- ZrVSnSe6 (Cm): HSE06+D3(BJ) density of states within about 0.2 eV of the Fermi energy 0.318 states/eV per atom, spin polarization near the Fermi level 50.13 %, largest single-site spin moment (m_max) 1.737 μ_B
- Pd4CuSn (C2/m), (010) surface, 8.6 Å film: AM05 density of states within about 0.2 eV of the Fermi energy 0.430 states/eV per atom
- LaZnSi(11-20) (P-6m2), 23.0 Å film: r2SCAN+SOC density of states within about 0.2 eV of the Fermi energy 0.721 states/eV per atom
- Pd2NiGe4(10-11) (R-3m), 9.9 Å film: GGA-PBEsol density of states within about 0.2 eV of the Fermi energy 0.454 states/eV per atom
- SrCuGaSi2 (I-4m2): r²SCAN density of states within about 0.2 eV of the Fermi energy 0.180 states/eV per atom
- CePd2Si2 (I4/mmm): HISS density of states within about 0.2 eV of the Fermi energy 0.362 states/eV per atom, spin polarization near the Fermi level -1.89 %, largest single-site spin moment (m_max) 0.982 μ_B; vs experiment: ordered moment = 0.66 μB (for Ce)
- SnSi4C (Imm2): r²SCAN density of states within about 0.2 eV of the Fermi energy 0.113 states/eV per atom
- SrIr2SnSb (P4/nmm): vdW-DF-cx density of states within about 0.2 eV of the Fermi energy 0.591 states/eV per atom
- Y2ZrIr3 (P63/mmc), (10-10) surface, 9.8 Å film: HSEsol density of states within about 0.2 eV of the Fermi energy 0.536 states/eV per atom
- HfAgZn, film, in (100) orientation,, about 8 Å thick (on the ordered crystal's own axes), with Cu for the outermost Ag: vdW-DF density of states within about 0.2 eV of the Fermi energy 0.896 states/eV per atom
- TiTaB3(001) (Cmcm), 6.1 Å film: HSE density of states within about 0.2 eV of the Fermi energy 0.300 states/eV per atom
- marcasite-type cobalt diselenide(010), 8.6 Å film: LDA density of states within about 0.2 eV of the Fermi energy 0.730 states/eV per atom